Computed values

[SCAN] Ba4Zr3O10 in I4/mmm, at 8 GPa: calculated E_g^dir = 3.886 eV